Computed values

Formula; Space group; Method; Result
Ba2InGa; Amm2; DFT (r2SCAN); "electrons per atom (filled shells, Ba 5p) 6.0; band centre from the Fermi level (filled shells, Ba 5p) -14.21 eV; electrons per atom (filled shells, In 5s) 1.4; band centre from the Fermi level (filled shells, In 5s) -5.11 eV; electrons per atom (filled shells, In 5p) 2.8; band centre from the Fermi level (filled shells, In 5p) -1.38 eV"
hexagonal YPtGe; #187; DFT (r2SCAN); "electrons per atom (filled shells, Y 4d) 2.0; band centre from the Fermi level (filled shells, Y 4d) -2.98 eV; electrons per atom (filled shells, Pt 5d) 9.0; band centre from the Fermi level (filled shells, Pt 5d) -3.59 eV; electrons per atom (filled shells, Ge 4s) 1.4; band centre from the Fermi level (filled shells, Ge 4s) -9.12 eV"
hexagonal CaPtP; #187; DFT (r2SCAN); "electrons per atom (filled shells, Pt 5d) 9.1; band centre from the Fermi level (filled shells, Pt 5d) -3.70 eV; electrons per atom (filled shells, P 3p) 4.1; band centre from the Fermi level (filled shells, P 3p) -3.71 eV"
HfTiAg4; P4/mmm; DFT (r2SCAN); "electrons per atom (filled shells, Hf 5d) 3.2; band centre from the Fermi level (filled shells, Hf 5d) -2.54 eV; electrons per atom (filled shells, Ti 3d) 2.9; band centre from the Fermi level (filled shells, Ti 3d) -1.63 eV; electrons per atom (filled shells, Ag 4d) 9.7; band centre from the Fermi level (filled shells, Ag 4d) -5.62 eV"